In the lab, undoped Mg2SiO4 (forsterite, Pnma) shows a band gap of 7.8 eV. mBEEF predicts that As_Si in magnesium orthosilicate (P-3m1, no. 164) (substitution level 1/6) has a calculated maximum gap around the Fermi energy of 2.834 eV and a calculated HOMO-LUMO energy gap ΔEHL of 0.775 eV.

rVV10 gives Bi_Te (site 6 of 7) in Zr3TiSeTe7 (P3m1, no. 156) (substitution level 1/21) a DOS near EF (about ±0.4 eV) of 0.514 states/eV per atom.

SCAN+rVV10 predicts that V_Bi⁰ in barium bismuth arsenide (Ba5BiAs2) (I4/mcm, no. 140) (32 atoms per supercell, pure elements as reference) (remark: doubtful: it includes the strain energy of another functional's geometry) has a formation enthalpy of 3.54 eV.

PBEsol predicts that magnesium cadmium oxide (MgCd3O4) (Pmmm, no. 47) has a DOS near EF (about ±0.4 eV) of 0.133 states/eV per atom, a Hill shear modulus of 58.16 GPa, an E_Hill of 154.2 GPa, an isotropic Poisson ratio (VRH) of 0.326, an aggregate compressional wave velocity VP of 5.591 km/s and a polycrystalline shear wave velocity of 2.840 km/s.

HSE06 gives the (11-20) surface plane of cesium lanthanum telluride (CsLaTe2) (R-3m, no. 166) (11.7 Å thick film) a surface energy γ of 0.41 J m⁻².

PBEsol+SOC gives the (100) surface plane of gadolinium scandium silicide (GdScSi) (I4/mmm, no. 139) (4.2 Å thick film) a total magnetic moment per atom of 2.63 μ_B/atom.

LDA predicts that V_S⁰ in a sheet of manganese disulfide (simulation box of 36 atoms) has a vacuum work function of 5.98 eV.

PBEsol+D3(BJ) gives Mg2Pb3S5 (C2/m) a calculated maximum gap around the Fermi energy of 0.230 eV and a calculated HOMO-LUMO energy gap ΔEHL of 0.230 eV.

PET-MAD-S 1.6 (machine-learned potential) predicts that the (11-20) surface plane of Ag-Al compound Ag3Al4 (R-3m, no. 166) (7.4 Å thick film) has a surface energy γ of 1.05 J m⁻².

HISS+SOC gives lithium calcium antimonide (Li4CaSb2) (R-3m, no. 166) a calculated minimum direct energy gap of 2.325 eV.

PBEsol predicts that Bi_Si in tetragonal silicon disulfide (substitution level 1/16) has a substitutional energy of 2.69 eV.

HSE06+D3(BJ) gives O1-nickel dioxide (P-3m1, no. 164) a calculated maximum gap around the Fermi energy of 2.557 eV and a calculated HOMO-LUMO energy gap ΔEHL of 2.557 eV.